Computed values

compound, theory, remark, result
monoclinic B₄C(010)/tetragonal LaCuOSe(101) interface, r2SCAN+rVV10 with HSE06 band edges, -, valence offset (film less substrate) -0.527 eV; conduction offset (film less substrate) 0.632 eV
P-4m2 InGaP2(112) [zincblende (110)] on Pnma LaGaO3(100), r2SCAN+rVV10 with HSE06 band edges, -, valence offset (film less substrate) 3.44 eV; conduction offset (film less substrate) -0.288 eV
orthorhombic Sb₂S₃(101) with a tetragonal RbAgO(110) overlayer, r2SCAN+rVV10, -, work of separation 0.272 J/m²; shortest distance across 2.87 Å; interface dipole -1.47 eV
P6/mmm TaB2(10-11) on R-3m KYS2(10-14), r2SCAN+rVV10 with HSE06 band edges, this method failed a lab check: a barrier's change between two metals on one substrate, electron barrier 0.974 eV; hole barrier 2.28 eV
rhombohedral CaSnF₆(011̄2) with a cubic ScPt(110) overlayer, r2SCAN+rVV10, this method failed a lab check: work of separation, work of separation 1.88 J/m²
cubic K₂O(110)/tetragonal Si₃Ge(112) [diamond structure (110)] interface, r2SCAN+rVV10 with HSE06 band edges, -, valence offset (film less substrate) -2.80 eV; conduction offset (film less substrate) -0.407 eV
I4/mcm Ta2Si(112) on F-43m CdSe(111)A, r2SCAN+rVV10, -, shortest distance across 2.51 Å; interface dipole -0.316 eV
"L21 Co₂FeAl(111) contact on trigonal La₂O₃(011̄1), lattice match 2", r2SCAN+rVV10 with HSE06 band edges, this method failed a lab check: a barrier's change between two metals on one substrate, electron barrier 1.58 eV; hole barrier 3.69 eV